- Sc(CH$_{3}$C(CH$_{2}$)CH$_{3}$)Br$_{2}$ surface species on the Al/Sc-terminated (111) facet of Al$_{3}$Sc: optB88-vdW//rev-vdW-DF2 (remark: the same calculation in rev-vdW-DF2 missed its lab check) formation energy referenced to solid Sc and gas-phase HBr, CH$_{4}$ and H$_{2}$ -3.10 eV
- polar orthorhombic (Pca21) ZrO2 with Sc on 6.25% of the cation sites and Ta on 6.25% of the cation sites, stress-free, one quasi-random Zr28Sc2Ta2O64 cell, lowest unconstrained path found for polarization reversal in 32 formula units: r²SCAN (remark: not checked against measurements) polarization switching barrier 40.0 meV per formula unit
- AlH(CH$_{3}$)$_{2}$Cl* + Ir(CO)$_{3}$* -> Al(CH$_{3}$)$_{2}$Cl* + IrH(CO)$_{3}$* on Al/Ir-terminated IrAl (110): harmonic transition-state theory on optB88-vdW//rev-vdW-DF2 (remark: the same calculation in rev-vdW-DF2 missed its lab check on barriers) lg(k$_{rev}$/s⁻¹) at 300 °C, site-normalised, unit coverages 7.2
- amorphous InGaZnO$_{4}$ generated with a cooling rate of 3 K/ps, In atom (bonded to 6 O; 3.97 Å from the defect) at an O vacancy (charge 0; the missing O was bonded to 1 In, 1 Ga and 2 Zn; nearest metals Ga at 1.5 Å, Zn at 1.5 Å, In at 2.2 Å, Zn at 2.5 Å and Zn at 3.6 Å): r²SCAN (remark: such values missed their lab check, which had only other elements; a learned potential made the glass) ¹¹⁵In NQCC (C_Q) -298 MHz, EFG tensor asymmetry 0.47
- the aqueous cleavage of the Si-H bond of SiH2(SiH3)-H (a cluster model of silicon) by HF2⁻, 3 further explicit waters, etchant at 1 mol/L, associative path: ωB97M-V/C-PCM//B3LYP-D4 (remark: this method missed its lab check; the change with temperature is unreliable) log10 of the reaction rate per bond in 1/s from the Eyring equation at 80 °C with 1 M etchant 0.3
- MnP-type PtSi(010) / 7.5 Cl atoms nm⁻² / MnP-type PtSi(010), sequence from the lowest layer up, close-packed atomic rows parallel to each other: r²SCAN (remark: an idealized interface; a lower structure may exist) chlorine net Bader charge per unit area -5.7 e/nm²
- WF(NH$_{2}$) + F⁻ channel of DEA to gaseous WF$_{2}$(NH$_{2}$): r²SCAN-D4//ωB97X-D3(BJ) (remark: not checked against measurements; a ground state's spin is unsure) thermochemical threshold at 0 K 2.87 eV
- Si vacancy with added 2 H near the interface of Si3N4 on Si(001), 3.8 Å from interface 1 on the Si side: HSE06 (remark: one site in one model) total spin magnetization in charge state -2 0.00 Bohr magnetons
- a-HfO$_{2}$/a-SiO$_{2}$ between TiN(001) electrodes with 1.7 extra O atoms per nm², O atom (bonded to 2 Si at 1.59 to 1.64 Å with an angle of 143°; 3.4 Å into the amorphous SiO2 from the electrode's outer plane) in a stack: LAK ΔSCF on r²SCAN geometries (remark: atoms' shifts narrowly missed their lab check; one small model of the interface; the oxide's binding energies are probably too high) binding energy of the oxygen 1s core level from the Fermi energy, calibrated using one experimental line 532.63 eV
- clean (0001) surface of ruthenium, bis(ethylcyclopentadienyl)ruthenium adsorbed on a full inhibitor layer of 1,2-ethanedithiol (bound by ethanedithiol → C2H5S2* + ½ H2; 3.2 per nm²), surface cell area 1.57 nm², p = 10 Pa: transition-state theory on rev-vdW-DF2//r²SCAN+rVV10 (remark: not checked against measurements; with estimated vibrations) log10(θ) at adsorption-desorption equilibrium for the intact molecule, 250 °C, reactions ignored -8.8
- the gas-phase reaction Rh(Me-amd)(C2H4)2 → Rh(C2H4)2 + Me-amd, Me-amd: N,N'-dimethylacetamidinato: a collision-limit estimate on PBE0-D3(BJ) (remark: not checked against measurements) common logarithm of an upper bound on the high-pressure-limit rate constant in s⁻¹ at 200 °C -13.7, common logarithm of an upper bound on the high-pressure-limit rate constant in s⁻¹ at 300 °C -7.9, common logarithm of an upper bound on the high-pressure-limit rate constant in s⁻¹ at 400 °C -3.8
- monoclinic HfO$_{2}$, V$_{O}$, charge -1, spin 1/2, on the O site with 4 Hf at a mean 2.20 Å, about C1 symmetry, nucleus: O with 4 Hf at 2.12 to 2.24 Å, 3.91 Å from the atom with the most spin: DD-PBE0 on HSE06 geometries ¹⁷O A$_{iso}$ -4.26 MHz, ¹⁷O axial hyperfine parameter b with A∥ = a + 2b -4.04 MHz, e²qQ/h for ¹⁷O -1.46 MHz, net unpaired spin inside the atomic Voronoi polyhedron 0.056 electrons
- amorphous In-Ga-Zn-O (In:Ga:Zn = 1:3:6), Zn atom (neighbours O at 1.92, 2.00 and 2.07 Å; nearest metal Ga at 2.89 Å; 1.8 Å from the defect) with the most spin in its sphere at an O vacancy (charge +1; the missing O was bonded to 1 In, 1 Ga and 2 Zn; nearest metals Zn at 1.8 Å, Zn at 1.9 Å, Ga at 2.3 Å, In at 2.5 Å and Zn at 2.8 Å): r²SCAN (remark: a learned potential made the glass; this form is never the stable one in HSE06) s contribution to the local spin moment in the PAW sphere 0.063 electrons, p-projected spin density integrated over the atomic PAW sphere 0.051 electrons, d-orbital spin population in the atom's PAW sphere 0.001 electrons
- step in which adsorbed CHCO and adsorbed O react to give adsorbed CCO and adsorbed OH on Cu(111): rev-vdW-DF2 (remark: not checked against measurements) surface reaction energy ΔE, each adsorbate in its own cell -0.58 eV
- [TiO(OH)$_{4}$]2- + C$_{6}$H$_{6}$O$_{2}$ = [TiO(C$_{6}$H$_{4}$O$_{2}$)(OH)$_{2}$]2- + 2 H$_{2}$O (aqueous), ligand, in any protonation state: catecholate: ωB97M-V/SMD//B3LYP-D4 with 12 explicit outer waters plus a DLPNO-CCSD(T) correction found without them (remark: not checked against measurements, and ωB97M-V/SMD's mean absolute error on binding constants is 1.8 log units) logarithmic equilibrium constant log K at 25 °C 9.2
- Ti at the bcc Mo Σ9 (221)[1$\bar{1}$0] symmetric tilt GB, lowest-energy site, one solute atom per 0.89 nm²: r²SCAN shortest Ti-Mo distance from the solute 2.73 Å, net atomic charge of the Ti solute (Bader) 1.27 e, V$_{Voronoi}$ of the Ti solute 19.2 Å^3
- MgCu$_{4}$In (F$\bar{4}$3m, #216), orientation-averaged, single crystal, diffuse surface scattering (p = 0): r²SCAN + a Boltzmann size-effect model (remark: not checked against measurements; its bulk resistivity comes from a calculation that missed its lab check) line resistivity at 295 K (5 nm CD, aspect ratio 1) 26.4 μΩ-cm, line resistivity at 295 K (10 nm CD, aspect ratio 1) 17.5 μΩ-cm, line resistivity at 295 K (20 nm CD, aspect ratio 1) 13.0 μΩ-cm, line resistivity at 295 K (50 nm CD, aspect ratio 1) 10.4 μΩ-cm
- a free-standing (010) film of 6 cation layers cut from monoclinic (P21/c) ZrO2, with 1 HCl taken up on each face per 27 Å² cell: r²SCAN+rVV10 (remark: not checked against measurements) mean cation q$_{Bader}$ (cation layer 1 from the surface, two-face average) 2.62 e, mean cation q$_{Bader}$ (cation layer 2 from the surface, two-face average) 2.67 e, mean cation q$_{Bader}$ (cation layer 3 from the surface, two-face average) 2.67 e
- SiBCN glass (H atomic fraction 8%, model stoichiometry Si$_{28}$B$_{24}$N$_{54}$C$_{8}$H$_{10}$), reaction Si-N + H2 → Si-H + H-N of one molecule with one Si-N bond, one representative bond of length 1.75 Å between the attacked Si (bound to 4 N) and the departing N (bound to 1 B and 2 Si, at 109° and 129° to the bond): PBE0-D3(BJ) on r²SCAN+rVV10 geometries (remark: barely checked against measurements; the glass is a bond-switching model; this glass's gap and easiest reactions may be those of defects; probably about 0.2 eV too low, to judge by coupled cluster on molecules; the attacked bond doesn't fully break) E(TS) − E(free molecule) − E(empty glass) 2.83 eV, barrier height from the molecule's lowest-energy configuration adjacent to the bond 2.59 eV
- gaseous Zr(NMe2)2(OH)2⁺, doublet, cation of: bis(dimethylamido)dihydroxozirconium: ωB97X-D3(BJ) shortest center-to-ligand Zr-N distance 1.999 Å, maximum centre-to-ligand Zr–N distance 2.207 Å, Zr–O interatomic distance (central atom to ligand) 1.915 Å, N–Zr–N angle 93 °, smallest ∠(N–Zr–O) 105 °, maximum bond angle θ(N-Zr-O) 111 °
- individual iridium atom adsorbed on the (110) surface of tantalum under an equibiaxial compressive strain of 3%: r²SCAN+rVV10 (remark: not checked against measurements) ΔE$_{hop}$, easy direction 0.755 eV
- amorphous In-Ga-Zn-O (In:Ga:Zn = 1:1:4), O atom (bonded to 4 Zn; 3.47 Å from the defect) at an O vacancy (charge 0; the missing O was bonded to 4 Zn; nearest metals Zn at 1.7 Å, Zn at 1.9 Å, Zn at 1.9 Å, Zn at 3.0 Å and In at 3.4 Å): r²SCAN (remark: such values missed their lab check; a learned potential made the glass; the sign means little, as η is near 1) ¹⁷O quadrupolar coupling constant C_Q -2.30 MHz, EFG tensor asymmetry 0.98
- the gas-phase dissociation Si(tBu)Cl2⁺ → SiCl2⁺ + tBu: ωB97M-V//ωB97X-D3(BJ) (remark: not checked against measurements) dissociation energy at 0 K 4.27 eV
- formation of the H$_{2}$S⁺/O⁻ ion pair in electron collisions with free S(O)H$_{2}$ molecules: B2GP-PLYP-D3(BJ)//ωB97X-D3(BJ) (remark: not checked against measurements) thermochemical threshold at 0 K 11.59 eV